Calculated properties

cubic BN, beryllium–silicon defect pair (Be_B–Si_B), charge 0, Cs symmetry by HSE06 at r2SCAN's lattice → mean Si–N distance (defect Si to 4 N neighbours) 1.680 angstrom, mean Be–N distance (defect Be to 4 N neighbours) 1.647 angstrom